r2SCAN-D4//ωB97X-D3(BJ) (ωB97X-V for some structures) gives the product-side complex of the gas-phase protolysis Co(CH2CHCH2)(CO)3 + HN(CH3)2 = Co(N(CH3)2)(CO)3 + CH3CHCH2 (singlet) (remark: not checked against measurements) an enthalpy at 298 K relative to the separated reactants of 52.5 kJ/mol.
PBEsol on HSE06 geometries predicts that an O vacancy with added H (charge 0; spin moment 1 μB; 0.7 Å into the orthorhombic Hf0.5Zr0.5O2 from the interface; nearest its centre are H at 0.0 Å, Hf at 2.0 Å and Zr at 2.0 Å) in a stack of orthorhombic Hf0.5Zr0.5O2(100)/amorphous SiO2 stack (remark: atoms' shifts narrowly missed their lab check; one small model of the interface; the alloy is an ordered stand-in) has an initial-state O 1s binding-energy shift caused by the defect (one atom 2.9 Å from the defect's centre, the lower in value of 2 sorts there) of 0.01 eV, an initial-state O 1s binding-energy shift caused by the defect (one atom 2.9 Å from the defect's centre, the higher in value of 2 sorts there) of 0.07 eV, an initial-state Si 2p binding-energy shift caused by the defect (one atom 3.0 Å from the defect's centre, the lower in value of 2 sorts there) of 0.07 eV, an initial-state Si 2p binding-energy shift caused by the defect (one atom 3.0 Å from the defect's centre, the higher in value of 2 sorts there) of 0.15 eV, an initial-state O 1s binding-energy shift caused by the defect (mean over 2 atoms 3.1 Å from the defect's centre, the lower in value of 2 sorts there) of 0.12 eV and an initial-state O 1s binding-energy shift caused by the defect (one atom 3.1 Å from the defect's centre, the higher in value of 2 sorts there) of 0.20 eV.
r2SCAN+rVV10 gives Hf0.5Zr0.5O2, tetragonal, S.G. P42/nmc, cation sites 6.25% Al and 6.25% P (stress-free, one quasi-random Hf14Zr14Al2P2O64 cell) (remark: the tetragonal cell is distorted, and is tetragonal only on average) a density of 7.709 g/cm³ and an effective polar phonon frequency of 267 cm-1.
binary-encounter-Bethe (BEB) theory on G0W0 levels//ωB97X-D3(BJ) predicts that gaseous GeMe2Br (name: bromodimethylgermanium) (remark: not checked against measurements) has a total electron-impact ionization cross section at 10 eV of 0.273 Å², a total electron-impact ionization cross section at 12 eV of 1.15 Å², a total electron-impact ionization cross section at 15 eV of 3.12 Å², a total electron-impact ionization cross section at 20 eV of 6.78 Å², a total electron-impact ionization cross section at 30 eV of 11.4 Å² and a total electron-impact ionization cross section at 50 eV of 14.5 Å².
HSE06 on r2SCAN geometries gives an O atom (bonded to 3 In and 1 Ga; 2.97 Å from the defect) at interstitial H (charge -1; as a hydroxyl; nearest metals Ga at 2.3 Å, Ga at 2.5 Å, Ga at 2.5 Å, Ga at 2.6 Å and In at 3.0 Å) in amorphous indium gallium oxide with an atomic In:Ga ratio of 1:2 (remark: such values missed their lab check; a learned potential made the glass; metals trap two of the electrons, and in HSE06 such forms are almost never as stable as charge +1; includes a lasting rearrangement of the glass) a quadrupole coupling C_Q of ¹⁷O of 2.67 MHz.
binary-encounter-Bethe (BEB) theory on G0W0 levels//ωB97X-D3(BJ) gives gaseous CoCp(C4H6) (name: (butadiene)(cyclopentadienyl)cobalt) (remark: not checked against measurements) a total electron-impact ionization cross section at 50 eV of 24.9 Å², a total electron-impact ionization cross section at 70 eV of 26.7 Å², a total electron-impact ionization cross section at 100 eV of 26.4 Å², a total electron-impact ionization cross section at 200 eV of 21.8 Å², a total electron-impact ionization cross section at 500 eV of 13.3 Å² and a total electron-impact ionization cross section at 1000 eV of 8.22 Å².
r2SCAN+rVV10 gives a surface Si atom (bonded to 3 N, and to N of the adsorbate; 0.2 Å below the adsorbate-free surface's top heavy atom; one of 2 alike) beside intact adsorbed Ta(NtBu)(NEt2)3 on clean β-Si3N4(0001) surface (coverage 0.67 per nm²) (remark: the surface is metastable, as it has a lower form) a shortest bond length Si-N of 1.64 Å, a longest bond length Si-N of 1.82 Å and a bond length Si-N (to the adsorbate) of 1.86 Å.
r2SCAN with a full core hole gives an O atom (neighbours Zn at 1.96 Å (which has 5 O), Zn at 1.99 Å (5 O), In at 2.11 Å (6 O), In at 2.25 Å (6 O)) in amorphous In-Ga-Zn-O (In:Ga:Zn = 2:1:2) (defect-free, quenched sample 7, 1 eV broadening, energy scale calibrated to ZnO's measured peak) (remark: such values missed their lab check; a learned potential made the glass) an onset of the O K-edge absorption (where the cross-section reaches 0.25 Mb) of 531.91 eV, a centroid of the O K-edge absorption (over 528 to 548 eV) of 538.81 eV, a peak energy of the O K-edge absorption (1st of 4 peaks) of 533.5 eV, a peak energy of the O K-edge absorption (2nd of 4 peaks) of 536.7 eV, a peak energy of the O K-edge absorption (3rd of 4 peaks) of 538.9 eV and a peak energy of the O K-edge absorption (4th of 4 peaks) of 546.0 eV.
BEEF-vdW on rescaled rev-vdW-DF2 geometries gives Rh in place of one Ta atom 3.3 Å below the N-terminated ε-TaN(10-11) surface (remark: the same calculation in rev-vdW-DF2 missed its lab check on pure metals) a substitution energy (Rh taken from solid Rh, Ta returned to solid Ta) of 3.00 eV.
PBE0-D3(BJ)/SMD//B3LYP-D4 predicts that the tin silicate model compound SiF3-OSn(OH)3 undergoing neutral Si–O hydrolysis in aqueous medium (3 further explicit waters, in pure water, associative path) (remark: this method missed its lab check; includes the metal's uptake of water; the metal may hold too few waters; forms with a further bridge, which can be much lower, were left out) has a Gibbs energy of the reactant complex relative to the separated reactants (25 °C) of -39.1 kJ/mol, a Gibbs energy of the first transition state relative to the separated reactants (Si-O forms, 25 °C) of -5.6 kJ/mol, a Gibbs energy of the first intermediate relative to the separated reactants (adduct, 25 °C) of -13.2 kJ/mol, a Gibbs energy of the second intermediate relative to the separated reactants (adduct, 25 °C) of -28.9 kJ/mol, a Gibbs energy of the third transition state relative to the separated reactants (2 H transfers, 25 °C) of -1.0 kJ/mol and a Gibbs energy of the third intermediate relative to the separated reactants (adduct, 25 °C) of -20.2 kJ/mol.
r2SCAN + T-matrix and Boltzmann transport gives a B_O center in wurtzite zinc(II) oxide in No. 186 (charge +3, B relaxed off the site, like an interstitial beside a vacancy, no free-carrier scattering, averaged over directions) (remark: this method missed its lab check on dopants that give free carriers; the defect's scattering is probably a little low) a lattice thermal conductivity at 300 K (1e17 defects/cm³) of 47.9 W/(m K), a lattice thermal conductivity at 300 K (1e18 defects/cm³) of 46.5 W/(m K), a lattice thermal conductivity at 300 K (1e19 defects/cm³) of 37.6 W/(m K), a lattice thermal conductivity at 300 K (1e20 defects/cm³) of 18.2 W/(m K) and a lattice thermal conductivity at 300 K (1e21 defects/cm³) of 5.85 W/(m K).
optB88-vdW//rev-vdW-DF2 gives an atomic H adsorbate on the Al termination of RuAl(100) after preadsorption of CO to a surface density of 11.2 per nm² (1.07 nm² cell) (remark: the same calculation in rev-vdW-DF2 missed its lab check on clean surfaces; an adsorbed state may be short-lived) a formation energy (against H2(g)) of -0.13 eV and a change in adsorption energy from the clean surface (positive if weaker) of 0.12 eV.